Calculated properties

[r2SCAN] ZnO [P6_3mc], Al_Zn at an (a+c)-type threading mixed dislocation, b = (1/3)⟨11-23⟩, u = [0001], gliding on (1-100), lowest-energy core of those found, linear defect density 1/(10.4 Å): d_NN(Al) at the dislocation core, q = +1 = 1.74 Å, Löwdin Q(Al), core site, charge state +1 = 1.04 e, distance from the dislocation core center to the most stable site, q = +1 = 4.3 Å, excess Voronoi cell volume in the defect-free core at its preferred segregation site (charge state +1) = -6.5 %